GeSc2Se2Te2 (space group Imm2), at 2 GPa | DFT-r2SCAN | unit-cell edge length a 5.580 Å | b 5.724 Å | c-axis lattice parameter 11.20 Å | calculated density 5.343 g/cm3 | average nearest-neighbor distance 2.681 Å | ⟨d⟩ from the Sc site to its 6 NNs 2.809 Å
MgRh6P4 (space group P-6m2), -1% biaxial strain in the (0001) plane | DFT-r2SCAN | density of states N(E) averaged over approximately EF ± 0.4 eV 0.422 states/eV per atom | strain-induced change in total energy 2.864 meV atom⁻¹ | average of the two in-plane principal stresses (tension taken as positive) -3.194 GPa